Al3In (space group I4/mmm), +2% biaxial strain in the (001) plane, other dimensions held by GGA-PBEsol → wavenumber of the lowest-lying optical phonon at the Brillouin zone centre (negative if imaginary) 118.7 1/cm
ordered Si₀.₅Ge₀.₅ (space group Pm, no. 6), -3% [001] uniaxial strain by MACE-MPA-0 (machine-learned potential) → wavenumber of the lowest-lying optical phonon at the Brillouin zone centre (negative if imaginary) 78.19 1/cm
titanium(IV) selenide, sheet, -1.5% in-plane biaxial strain by PET-MAD-S 1.6 (machine-learned potential) → wavenumber of the lowest-lying optical phonon at the Brillouin zone centre (negative if imaginary) 53.81 1/cm
ordered Hg₀.₅Zn₀.₅Te (space group R3m, no. 160), +2% (0001) biaxial strain by Stillinger-Weber (force field) → wavenumber of the lowest-lying optical phonon at the Brillouin zone centre (negative if imaginary) 44.07 1/cm
half-Heusler ScAuSn (space group F-43m), +3% uniaxial strain along [001], other dimensions held by CHGNet 0.3.0+D3(BJ) (machine-learned potential) → wavenumber of the lowest-lying optical phonon at the Brillouin zone centre (negative if imaginary) 80.75 1/cm
AlGaInAs₃ (space group Cm, no. 8) by GFN1-xTB (tight binding) → wavenumber of the lowest-lying optical phonon at the Brillouin zone centre (negative if imaginary) 20.22 1/cm
Al₂NiNb (space group I4/mmm, no. 139) by MACE-MPA-0 (machine-learned potential) (remark: doubtful: it relaxed to a cell whose proportions differ from the given one's by over 8%) → wavenumber of the lowest-lying optical phonon at the Brillouin zone centre (negative if imaginary) 122.2 1/cm
RuMo (space group P-6m2, no. 187), under biaxial strain of +1.6% in the (0001) plane, other dimensions fixed by PET-MAD-S 1.6 (machine-learned potential) → wavenumber of the lowest-lying optical phonon at the Brillouin zone centre (negative if imaginary) 116.8 1/cm